Simulation summary

At the PBEsol with a finer k-mesh on r2SCAN+rVV10 geometries level, a shorted capacitor of wurtzite Al0.67Sc0.33N (0001) between Al(111) electrodes (8 cation planes thick, ordered alloy with zigzag chains of the rarer cation, fcc Al strained to fit the film, abrupt single-domain model, polarized from bottom to top, with one N vacancy in the layer of cation plane 6 from the bottom, one per 55 Å², neutral cell) (remark: not checked against measurements; an electrode reconstructed) shows a vacancy formation energy (relative to N2 at 0 K, uncorrected) of 4.43 eV. According to RPBE on r2SCAN+rVV10 geometries, a shorted capacitor of polar (Pca21) HfO2 (111) between Ru(0001) electrodes (6 cation planes thick, hcp Ru strained to fit the film, abrupt single-domain model, polarization counted from cubic fluorite, polarized from bottom to top, with one O vacancy just above cation plane 1 from the bottom (by its place in the cubic fluorite), on a site that is threefold in the bulk, one per 45 Å², neutral cell) (remark: not checked against measurements; the vacancy moved to another sort of site, and these values are for that one) has a vacancy formation energy (relative to O2 at 0 K, uncorrected) of 3.19 eV.